Calculated properties

O_i at the SiO2/GaN interface for both polarities of GaN, 0.2 Å into the GaN from interface 1, the Ga face, (0001), of GaN against SiO2, bonded to 2 Ga + 1 N at charge +2, bonded to 3 Ga at charge -2
functional: HISS
remark: one site in one model; a metastable level in HSE06; the same calculation in HSE06 missed its lab check
(0/-1) charge transition level above the VBM of GaN: 3.04 eV
(-1/-2) charge transition level above the VBM of GaN: 2.53 eV

F on N's site with added H near the interface of Si3N4 on the polar faces of GaN, 6.1 Å into the GaN from interface 1, the Ga face, (0001), of GaN against Si3N4
functional: DFT-r2SCAN
remark: one site in one model; a metastable level in HSE06; the same calculation in HSE06 missed its lab check
(+3/+2) charge transition level above the VBM of GaN: 1.93 eV
(+2/+1) charge transition level above the VBM of GaN: 0.18 eV

O vacancy with 2 N in place of 2 O beside it near the interface of Al2O3 on GaN(0001), Al2O3/GaN interface #1 (Ga-polar, (0001)), 0.8 Å on the amorphous Al2O3 side
functional: DFT-HSE06
remark: one site in one model; one charge is only metastable; the glass itself may hold the carrier; the defect moves or rebonds away from this site; includes a wider rearrangement of the stack; its depth differs with its charge; this method missed its lab check
(0/-2) charge transition level above the VBM of GaN: 3.99 eV